{"compound": "monoclinic HfO2", "space_group": "P21/c", "system": "(Va_Hf–Va_O) defect complex, charge -2, on the O site with 3 Hf at 2.04 to 2.14 Å, atom: Hf with 7 O at 2.00 to 2.34 Å, 3.3 Å from the defect", "method": "PBEsol ΔSCF on r2SCAN geometries", "remark": "such values missed their lab check, which had only other elements; the frozen core may make Hf's shifts 10 to 20% too large", "Hf 4f core-electron binding energy shift (ΔCEBE) relative to the pristine lattice [eV]": -0.76}